With DFT (r2SCAN), we obtain for Pt3Ca2Sb in #166 a states at the Fermi level of 0.35 per eV per atom. Calculations on CrW4Ti in #12 with DFT (r2SCAN) yield a states at the Fermi level of 0.50 per eV per atom. Calculations on GaAu2AgTe4 in #121 with r2SCAN+rVV10 yield a states at the Fermi level of 0.59 per eV per atom. Calculations on Nb2Cr3Al in R-3m with DFT (r2SCAN) yield a states at the Fermi level of 0.54 per eV per atom. With DFT (r2SCAN), we obtain for RhNiScSi2 in #119 a states at the Fermi level of 0.56 per eV per atom. Calculations on La8IrGe2 in C2/m with DFT (r2SCAN) yield a states at the Fermi level of 0.80 per eV per atom. Calculations on Y2Au2Si3 in Cmcm with DFT (r2SCAN) yield a states at the Fermi level of 0.26 per eV per atom. Calculations on Pd2IrTe4 in C2/m with DFT (r2SCAN) yield a states at the Fermi level of 0.49 per eV per atom.